Simulation summary

Si, Ir interstitial (Ir_i), charge 0, spin 1/2, about Cs symmetry, nucleus: Si with 1 Ir at 2.33 Å and 4 Si at 2.33 to 2.60 Å, with the most spin
functional: DD-PBE0 on HSE06 geometries
spin density integrated over the atom's Voronoi cell: 0.175 electrons